Calculated properties

According to the study of adsorption in HSE06 (starting from r²SCAN's structures), a (102) slab of tetragonal BiCuBr4 (space group P4122) (slab: large) has an energy of adsorption of CO from the Heyd–Scuseria–Ernzerhof (HSE06) functional of -0.67 eV.

At the the study of adsorption in HSE06 (starting from r²SCAN's structures) level, a (010) slab of monoclinic LiCuZnGeS4 (space group Pc) shows an energy of adsorption of CO from the Heyd–Scuseria–Ernzerhof (HSE06) functional of -0.49 eV.